First-principles data

According to harmonic transition-state theory on optB88-vdW//rev-vdW-DF2, CH₃CH* dissociation into CH₃* and CH* on Rh(211) (remark: the same calculation in rev-vdW-DF2 missed its lab check on barriers) has a log10 of the forward rate constant in s⁻¹ at 200 °C of 2.4, a log10 of the forward rate constant in s⁻¹ at 300 °C of 4.2, a log10 of the forward rate constant in s⁻¹ at 400 °C of 5.5 and a log10 of the backward rate constant in site⁻¹ s⁻¹ at 300 °C and unit coverages of 1.5.
According to harmonic transition-state theory on r2SCAN+rVV10//rev-vdW-DF2, the reaction CH2C(C)CH* → CHC(C)CH* + H* on Mo(111) (remark: the same calculation in rev-vdW-DF2 missed its lab check on barriers) has a log10 of the forward rate constant in s⁻¹ at 200 °C of 5.3, a log10 of the forward rate constant in s⁻¹ at 300 °C of 6.6, a log10 of the forward rate constant in s⁻¹ at 400 °C of 7.6 and a log10 of the backward rate constant in site⁻¹ s⁻¹ at 300 °C and unit coverages of 3.8.
According to harmonic transition-state theory on RPBE//rev-vdW-DF2, the reaction Ru(C2H5)* + O* → Ru(C2H4)* + OH* on Ru(10-11) has a log10 of the site-normalized forward rate constant in s⁻¹ at unit coverages, 200 °C of 0.2, a log10 of the site-normalized forward rate constant in s⁻¹ at unit coverages, 300 °C of 2.3, a log10 of the site-normalized forward rate constant in s⁻¹ at unit coverages, 400 °C of 3.7 and a log10 of the backward rate constant in site⁻¹ s⁻¹ at 300 °C and unit coverages of 7.0.
At the harmonic transition-state theory on RPBE//rev-vdW-DF2 level, breakdown of Al(C₂H₅)I already adsorbed on Al/Sc-terminated Al₃Sc(111) into AlI* and C₂H₅* shows a log10 of the forward rate constant in s⁻¹ at 200 °C of -1.3, a log10 of the forward rate constant in s⁻¹ at 300 °C of 1.0, a log10 of the forward rate constant in s⁻¹ at 400 °C of 2.6 and a log10 of the backward rate constant in site⁻¹ s⁻¹ at 300 °C and unit coverages of 5.0.
At the harmonic transition-state theory on RPBE//rev-vdW-DF2 level, the reaction Ti(N(CH3)2)2Cl* + Al(CH3)3Cl* → Ti(N(CH3)2)2(CH3)Cl* + Al(CH3)2Cl* on Al-terminated Al3Ti(110) shows a log10 of the site-normalized forward rate constant in s⁻¹ at unit coverages, 200 °C of -3.9, a log10 of the site-normalized forward rate constant in s⁻¹ at unit coverages, 300 °C of -1.2 and a log10 of the site-normalized forward rate constant in s⁻¹ at unit coverages, 400 °C of 0.7.
At the harmonic transition-state theory on r2SCAN+rVV10//rev-vdW-DF2 level, the step Zn(acac)_ad → Zn_ad + acac_ad on the Co(0001) slab (acac: acetylacetonate) (remark: the same calculation in rev-vdW-DF2 missed its lab check on barriers; the saddle is mainly another motion than the bond's breaking) shows a log10 of the forward rate constant in s⁻¹ at 200 °C of 6.5, a log10 of the forward rate constant in s⁻¹ at 300 °C of 7.3, a log10 of the forward rate constant in s⁻¹ at 400 °C of 7.9 and a log10 of the backward rate constant in site⁻¹ s⁻¹ at 300 °C and unit coverages of 7.5.
According to harmonic transition-state theory on rev-vdW-DF2, the reaction CH3NCH* → CH3N* + CH* on Al-terminated Al3Ta(110) (remark: this method missed its lab check on barriers) has a log10 of the forward rate constant in s⁻¹ at 200 °C of 3.3, a log10 of the forward rate constant in s⁻¹ at 300 °C of 4.9, a log10 of the forward rate constant in s⁻¹ at 400 °C of 6.1 and a log10 of the backward rate constant in site⁻¹ s⁻¹ at 300 °C and unit coverages of -0.7.
At the harmonic transition-state theory on RPBE//rev-vdW-DF2 level, HCl* dissociation to Cl* and H* on γ-TiAl(110) with Al termination shows a log10 of the forward rate constant in s⁻¹ at 200 °C of 10.7, a log10 of the forward rate constant in s⁻¹ at 300 °C of 10.9, a log10 of the forward rate constant in s⁻¹ at 400 °C of 11.1, a log10 of the backward rate constant in site⁻¹ s⁻¹ at 300 °C and unit coverages of -0.1 and a log10 of the reactive sticking probability at 300 °C of -2.9.
At the harmonic transition-state theory on r2SCAN+rVV10//rev-vdW-DF2 level, the reaction C2H5* → CH3CH* + H* on Si-terminated tetragonal MoSi2(112) (remark: the same calculation in rev-vdW-DF2 missed its lab check on barriers; the barrier may be too low, as DFT didn't follow the whole path) shows a log10 of the forward rate constant in s⁻¹ at 200 °C of -2.1, a log10 of the forward rate constant in s⁻¹ at 300 °C of 0.4, a log10 of the forward rate constant in s⁻¹ at 400 °C of 2.2 and a log10 of the backward rate constant in site⁻¹ s⁻¹ at 300 °C and unit coverages of 3.5.
At the harmonic transition-state theory on optB88-vdW//rev-vdW-DF2 level, the reaction CCN* → CN* + C* on Si-terminated C54-TiSi2(111) (remark: the same calculation in rev-vdW-DF2 missed its lab check on barriers; the surface itself rearranges) shows a log10 of the forward rate constant in s⁻¹ at 200 °C of 4.2, a log10 of the forward rate constant in s⁻¹ at 300 °C of 5.9, a log10 of the forward rate constant in s⁻¹ at 400 °C of 7.0 and a log10 of the backward rate constant in site⁻¹ s⁻¹ at 300 °C and unit coverages of 9.5.
According to harmonic transition-state theory on r2SCAN+rVV10//rev-vdW-DF2, breakdown of Co(CH₃)Cl already adsorbed on Al/Co-terminated CoAl(110) into CoCl* and CH₃* (remark: the same calculation in rev-vdW-DF2 missed its lab check on barriers; the energy of spin polarization is rev-vdW-DF2's; may be too high, as its change with spin is borrowed; the slab's lower magnetic state isn't used) has a log10 of the forward rate constant in s⁻¹ at 200 °C of 10.2, a log10 of the forward rate constant in s⁻¹ at 300 °C of 10.8 and a log10 of the forward rate constant in s⁻¹ at 400 °C of 11.3.
According to harmonic transition-state theory on rev-vdW-DF2, the fragmentation of adsorbed CHCHC into CHC and CH adspecies on Si-terminated TaSi₂(10-12) (remark: this method missed its lab check on barriers; the surface itself rearranges; a much lower path may exist) has a log10 of the forward rate constant in s⁻¹ at 200 °C of -5.6, a log10 of the forward rate constant in s⁻¹ at 300 °C of -2.3 and a log10 of the forward rate constant in s⁻¹ at 400 °C of 0.0.
According to harmonic transition-state theory on optB88-vdW//rev-vdW-DF2, the reaction CHNH* → CH* + NH* on Ni/Si-terminated NiSi(111) (remark: the same calculation in rev-vdW-DF2 missed its lab check on barriers) has a log10 of the forward rate constant in s⁻¹ at 200 °C of 3.4, a log10 of the forward rate constant in s⁻¹ at 300 °C of 5.2, a log10 of the forward rate constant in s⁻¹ at 400 °C of 6.4 and a log10 of the backward rate constant in site⁻¹ s⁻¹ at 300 °C and unit coverages of 0.5.
According to harmonic transition-state theory on RPBE//rev-vdW-DF2, Ir(CH₂CHCH₂)(CH₂CCH₂)* dissociation into Ir(CH₂CHCH₂)* and CH₂CCH₂* on Ir(211) has a log10 of the forward rate constant in s⁻¹ at 200 °C of 5.3, a log10 of the forward rate constant in s⁻¹ at 300 °C of 6.7, a log10 of the forward rate constant in s⁻¹ at 400 °C of 7.7 and a log10 of the backward rate constant in site⁻¹ s⁻¹ at 300 °C and unit coverages of 3.7.
According to harmonic transition-state theory on RPBE//rev-vdW-DF2, the reaction cyclo[CH(Si)CHCHCHCH]* → (Cp)* + Si* on Si-terminated MnP-type RhSi(011) (axes b < a < c) has a log10 of the forward rate constant in s⁻¹ at 200 °C of 9.4, a log10 of the forward rate constant in s⁻¹ at 300 °C of 10.1, a log10 of the forward rate constant in s⁻¹ at 400 °C of 10.6 and a log10 of the backward rate constant in site⁻¹ s⁻¹ at 300 °C and unit coverages of 7.2.
According to harmonic transition-state theory on RPBE//rev-vdW-DF2, CH₃NH(ads) → CH₃N(ads) + H(ads) on Si-terminated IrSi(011) (axes b < a < c) has a log10 of the forward rate constant in s⁻¹ at 200 °C of -4.6, a log10 of the forward rate constant in s⁻¹ at 300 °C of -1.7, a log10 of the forward rate constant in s⁻¹ at 400 °C of 0.3 and a log10 of the backward rate constant in site⁻¹ s⁻¹ at 300 °C and unit coverages of 9.7.